Simulation summary

Formula, Case, Functional, net unpaired spin on all boron atoms combined [electrons], net unpaired spin on all nitrogen atoms combined [electrons], net unpaired spin on all silicon atoms combined [electrons]
cubic BN, "(V_N–Si_B) defect complex, charge state +1, total spin 1/2, point group approx. Cs", hybrid DFT (HSE06), 0.64, 0.20, 0.16